Computed values

free-standing (111) slab of polar orthorhombic (Pca21) HfO₂ with 5 cation layers, bulk P along [001], HCl surface density of 3 per 45 Å² on each of the two faces | r2SCAN on r2SCAN+rVV10 geometries (remark: not checked against measurements; includes the effect of the field from its faces' net charge) | slab energy in excess of the bulk crystal and free HCl at 0 K, divided by the total area of both surfaces: 0.082 J m⁻²
a free-standing (001) film of 6 cation layers cut from polar orthorhombic (Pca21) ZrO2, polar axis c, with 1 H2O taken up on each face per 27 Å² cell, faces named by its polarization as cut | LDA on r2SCAN+rVV10 geometries (remark: not checked against measurements; the film left that phase as it relaxed, and what it became depends on the search) | slab energy in excess of the bulk crystal and free H₂O at 0 K, divided by the total area of both surfaces: 0.399 J m⁻²
free-standing (101) slab of polar orthorhombic (Pca21) Hf₀.₅Zr₀.₅O₂ with 8 cation layers, Ps along c, interleaved Hf and Zr atomic layers, double-sided H₂O adsorption, 3 per side per 37 Å² cell | PBEsol on r2SCAN+rVV10 geometries (remark: not checked against measurements; includes the effect of the field from its faces' net charge; it may have no barrier to the lower form; only metastable) | slab energy in excess of the bulk crystal and free H₂O at 0 K, divided by the total area of both surfaces: -0.054 J m⁻² | energy above the monoclinic bulk (space group P21/c), with H₂O referenced to the free molecule at 0 K: 39.7 meV per cation